{"formula": "freestanding (100)-oriented film of rocksalt MgO (Fm-3m, 7 cation layers thick)", "case": "3×3 cell, bare, doped with 1 Be for Mg per 79 Å² cell, dopants in the second cation layer", "xc": "r2SCAN+rVV10", "remark": "this method missed its lab check", "ΔE_seg(Be) relative to the middle of the film, < 0 if favorable [eV per Be]": -0.084}